Calculated properties

1. Fe5Pd7 (space group C2/m): DFT-r2SCAN largest atom-resolved magnetic moment 3.42 μB, magnetic polarization J 1.23 T, magnitude of the spin polarisation of the Fermi-level density of states 61 %, energetic preference for ferromagnetism over the lowest-lying alternative ordering 29 meV per magnetic atom
2. trigonal FeReSi (space group P3m1): DFT-r2SCAN formation energy from the elements -0.12 eV per atom
3. Ti5Nb2Mo5 (space group C2/m), (010) surface: DFT-r2SCAN E_vac − EF 4.53 eV
4. SrZnO2 (space group Pnma): PBE0 magnetic moment per atom 0.00 μB per atom
5. triclinic Bi3Nb12O36W (space group P1): DFT-r2SCAN calculated density 6.19 g cm⁻³
6. hexagonal AlHf3 (space group P6_3/mmc): r2SCAN+rVV10 bulk modulus 115 GPa
7. monoclinic Au5Ga2 (space group C2/c), (10-1) slab: DFT-r2SCAN adsorption energy of COOH calculated with the r²SCAN functional -0.48 eV
8. Mn5Ga3 (space group Cmmm): DFT-r2SCAN shear modulus 55 GPa, modulus of elasticity 135 GPa
9. cubic Ir6O19Sr4 (space group I23), (100) slab: DFT-PBEsol E_vac − EF 4.91 eV
10. hexagonal LaPd2Pt3 (space group P6/mmm): DFT (LDA) mean E_vac for a set of vacancies 1.83 eV
11. monoclinic CdTe3Zn2 (space group Cc), (010) slab: the study of adsorption in HSE06 (starting from r2SCAN's structures) CO adsorption energy (HSE06) -0.16 eV
12. tetragonal BeP2Sn (space group I-42d): evGW0 from r2SCAN smallest direct gap from eigenvalue self-consistent GW0 1.96 eV
13. TiMoN2 (space group P-6m2), neutral N vacancy: DFT-r2SCAN M_tot(with vacancy) − M_tot(pristine) -2.19 μB
14. tetragonal InSbSn2 (space group I-42d), (116) slab: r2SCAN+rVV10 γ_surf 0.58 J/m²
15. BiScTe3 (space group R3m): DFT-HSE06 calculated Eg (direct) 1.45 eV, bandgap calculated with spin–orbit coupling (SOC) 0.00 eV
16. cubic Hf2MoTl (space group Fm-3m): DFT-r2SCAN formation energy from the elements 0.04 eV per atom
17. monoclinic Co4Fe7Ga (space group C2/m), (001) slab, slab: large: DFT-r2SCAN E_ads(O) from r2SCAN -0.834 eV
18. trigonal AgTe2Tm (space group P-3m1), (10-13) slab: r2SCAN+rVV10 γ_surf 0.56 J/m²
19. cubic AcAs (space group Fm-3m): r2SCAN+rVV10 bulk modulus 66 GPa
20. InGa7As8 (space group F-43m): DFT-HSE06 calculated E_gap 1.00 eV
21. BaTaO2N (space group P4/mmm): DFT-HSE06 calculated Eg (direct) 1.53 eV, calculated density 8.83 g cm⁻³, energy above the lowest-energy combination of other phases 76 meV per atom
22. tetragonal HgMg2Se4Zn (space group I-42m): the study of doping limits (r2SCAN+rVV10, against HSE06's band edges) upper limit of the Fermi level under n-type doping, measured down from the CBM -0.06 eV, p-type doping limit above the VBM 0.20 eV
23. SrAlGeH (space group P3m1): DFT-r2SCAN shear modulus 44 GPa, modulus of elasticity 103 GPa
24. monoclinic CaGeO5Ti (space group C2/c), (100) slab: DFT-r2SCAN valence band maximum below the vacuum level 6.91 eV
25. monoclinic Ga7N8Sc (space group Cm), Co_{i}: r2SCAN, against HSE06's band edges depth of the donor charge transition level from the CBM 0.12 eV, trap depth of the deepest defect level, relative to the nearest band edge 1.53 eV
26. tetragonal Ag9Ga2Sr (space group I4_1/amd), (101) slab: DFT-r2SCAN γ_surf 0.90 J/m²
27. SrLa4Pt4 (space group I4/m): DFT-r2SCAN bulk modulus 51 GPa
28. tetragonal Au4Cd2Sr (space group I4/mmm): DFT-r2SCAN calculated density 12.39 g cm⁻³, energy above the lowest-energy combination of other phases -47 meV per atom, cohesion energy 3.03 eV per atom, density of states at the Fermi level 0.23 per eV per atom
29. Sc4GeS3 (space group I4/mmm): DFT-r2SCAN shear modulus 66 GPa, modulus of elasticity 163 GPa
30. rhombohedral Ca2Rh3Zn (space group R-3m): DFT-r2SCAN magnetic moment per atom 0.00 μB per atom
31. tetragonal AgHg2InS4 (space group I-42m): DFT-r2SCAN magnetic moment per atom 0.00 μB per atom
32. orthorhombic Au2IrLa5 (space group Pbam), (100) slab: r2SCAN+rVV10 γ_surf 0.81 J/m²